- bare (010) face of beta-Ga2O3, surface Ga atom (bonded to 4 O; 1.8 Å below the adsorbate-free surface's top heavy atom) beside reacted Si2Cl6 (split into Cl4Si2 (on O) and 2 × Cl (on Ga)), adsorbed at an areal density of 0.73/nm²: PBEsol ΔSCF on r2SCAN+rVV10 geometries (remark: its lab check passed, but had no case like this; the surface is metastable, as it has a lower form; its calibration, in a metal, may not carry over; other products may be lower) EB(Ga 2p3/2) (adsorbate-free surface E_vac = 0, calibrated to one experimental line) 1123.70 eV